compound, space group, system, functional, remark, result
Pt₂AgGa, "P4/mmm, no. 123", -, DFT-PBEsol, -, K0 191 GPa
Sc₂InSb, "R3̄m, no. 166", -, OFR2, -, cell volume per atom 25.0 A^3/atom
Hf₂SnSSe₅, "Cm, no. 8", "ε_[010] = +2%, uniaxial", rVV10, without LO-TO splitting, highest-frequency Γ mode without LO–TO splitting 277 cm^-1
Ba2SrCa, Cmm2, -, DFT-PBEsol, doubtful, electron-phonon coupling parameter 0.260; mean free path le of conduction electrons at 300 K 8.392 nm
RuPd, "P4/nmm, no. 129", -, DFT (LDA), -, cell volume per atom 13.6 A^3/atom
LiCaZn₄Ga₂Al₂, "C222, no. 21", -, DFT-HSE06, -, cell volume per atom 18.7 A^3/atom
AgNiIn2Bi2, F222, -, DFT-PBEsol, -, heat of formation 0.04 eV atom⁻¹
CdN₆, "C2, no. 5", at 5 GPa, HLE17, -, calculated smallest direct gap 2.235 eV